DFT results

the V-Pd-Ir-Pt compound VPdIr2Pt2 in Cm (2/2 SL) was studied in r²SCAN, where its mean interatomic distance between platinum and its 12 nearest neighbouring atoms equals 2.747 Å and its mean interatomic distance between iridium and its 12 nearest neighbouring atoms equals 2.720 Å.
Within r²SCAN, the Mo-Ni-Pt compound Mo2NiPt in P2/m (4/4 SL) is found to have a mean interatomic distance between platinum and its 12 nearest neighbouring atoms of 2.742 Å and a mean interatomic distance between nickel and its 12 nearest neighbouring atoms of 2.675 Å.
the Co-Cu-Pt-Al compound CoCuPtAl2 in Pmn2_1 (2/2 SL) was studied in r²SCAN, where its mean interatomic distance between platinum and its 12 nearest neighbouring atoms equals 2.701 Å.
Within r²SCAN, WPtRhCo in Ama2 (1 + 1 superlattice) is found to have a mean interatomic distance between platinum and its 12 nearest neighbouring atoms of 2.706 Å.